| compound | symmetry | system | functional | result |
|---|---|---|---|---|
| Co4Cu | R-3m, No. 166 | - | PBEsol+DMFT | largest screened d-shell local moment in the paramagnetic phase 0.710 μ_B; largest instantaneous d-shell moment m_inst 1.587 μ_B; QP mass enhancement 2.086 |
| FeNiZn2 | P4mm | neutral Fe-on-Zn antisite (next to 4 Ni and 8 Zn), 32-atom cell | PBEsol+DMFT | largest screened d-shell local moment in the paramagnetic phase 1.965 μ_B; largest instantaneous d-shell moment m_inst 2.392 μ_B |